DFT results

LAK on r2SCAN geometries run on amorphous In-Ga-Zn oxide (In:Ga:Zn = 2:1:3), O atom (neighbours In at 2.16 Å (which has 6 O), In at 2.17 Å (6 O), In at 2.19 Å (5 O), In at 2.20 Å (5 O); 2.98 Å from the defect) at an O vacancy (charge +2; the missing O was bonded to 2 In and 2 Zn; nearest metals In at 2.3 Å, In at 2.6 Å, Zn at 2.7 Å, Zn at 3.0 Å and Zn at 3.1 Å) (remark: such values missed their lab check; a learned potential made the glass; the sign means little, as η is near 1) finished: ¹⁷O quadrupole coupling constant (C_Q) = -1.75 MHz, EFG asymmetry parameter η = 0.92
DFT (r2SCAN) run on amorphous In₂O₃, O atom (bonded to 3 In; to 4 In without the defect; 2.66 Å from the defect) at an O vacancy (charge +2; the missing O was bonded to 3 In; nearest metals In at 2.3 Å, In at 2.3 Å, In at 2.6 Å, In at 3.0 Å and In at 3.5 Å) (remark: such values missed their lab check; a learned potential made the glass; includes a lasting rearrangement of the glass) finished: ¹⁷O quadrupole coupling constant (C_Q) = 5.31 MHz, EFG asymmetry parameter η = 0.46
LAK on r2SCAN geometries run on amorphous mixed oxide of indium, gallium and zinc in the atomic proportions 1:1:2, O atom (bonded to 1 In, 1 Ga and 1 Zn; 2.88 Å from the defect) at two interstitial H from a split H2 (charge 0; as one H on metal and a hydroxyl; the metals nearest to either H are Zn at 1.6 Å, Zn at 2.5 Å, In at 2.6 Å, In at 2.6 Å and In at 2.8 Å) (remark: such values missed their lab check; a learned potential made the glass) finished: ¹⁷O quadrupole coupling constant (C_Q) = 5.41 MHz
LAK on r2SCAN geometries run on indium gallium oxide (amorphous, 2 In per 1 Ga), O atom (bonded to 2 In and 2 Ga; 2.58 Å from the defect) at an O vacancy holding one H (charge -1; as H on metal; the missing O was bonded to 4 In; nearest metals In at 2.1 Å, In at 2.2 Å, In at 2.3 Å, In at 2.4 Å and Ga at 2.7 Å) (remark: such values missed their lab check; a learned potential made the glass; it may ionize in a larger cell; metals trap two of the electrons, and in HSE06 such forms are almost never as stable as charge +1) finished: ¹⁷O quadrupole coupling constant (C_Q) = 3.24 MHz
LAK on r2SCAN geometries run on amorphous In-Ga-Zn oxide (In:Ga:Zn = 1:4:1), O atom (bonded to 1 In, 1 Ga and 1 Zn at 1.84 to 2.08 Å), defect-free, quenched sample 6 (remark: such values missed their lab check; a learned potential made the glass) finished: ¹⁷O quadrupole coupling constant (C_Q) = 4.34 MHz
LAK on r2SCAN geometries run on amorphous Ga₂O₃, O atom (neighbours Ga at 1.78 Å (which has 4 O), Ga at 1.81 Å (4 O); 3.04 Å from the defect) at an O vacancy with one H 2.5 Å away (charge -1; as H on metal; the missing O was bonded to 3 Ga; the metals nearest to the vacant site are Ga at 1.1 Å, Ga at 1.6 Å, Ga at 2.5 Å, Ga at 3.1 Å and Ga at 3.4 Å) (remark: such values missed their lab check; a learned potential made the glass; metals trap two of the electrons; the sign means little, as η is near 1) finished: ¹⁷O quadrupole coupling constant (C_Q) = 4.94 MHz, EFG asymmetry parameter η = 0.94
HSE06 on r2SCAN geometries run on amorphous InGaZnO₄ generated with a cooling rate of 270 K/ps, O atom (bonded to 3 In and 1 Zn; 2.96 Å from the defect) at an O vacancy with one H 4.6 Å away (charge +1; as H on metal; the missing O was bonded to 1 In and 3 Zn; the metals nearest to the vacant site are Zn at 1.9 Å, Zn at 2.3 Å, In at 2.6 Å, Zn at 2.9 Å and Ga at 3.2 Å) (remark: such values missed their lab check; a learned potential made the glass; includes a lasting rearrangement of the glass) finished: ¹⁷O quadrupole coupling constant (C_Q) = -2.23 MHz
DFT (r2SCAN) run on amorphous In-Ga-Zn oxide (In:Ga:Zn = 3:1:1), O atom (bonded to 3 In; 3.32 Å from the defect) at an O vacancy (charge +2; the missing O was bonded to 2 In and 1 Ga; nearest metals Ga at 2.1 Å, In at 2.2 Å, In at 2.3 Å, In at 3.2 Å and Zn at 3.3 Å) (remark: such values missed their lab check; a learned potential made the glass; includes a lasting rearrangement of the glass; the sign means little, as η is near 1) finished: ¹⁷O quadrupole coupling constant (C_Q) = 3.90 MHz, EFG asymmetry parameter η = 0.91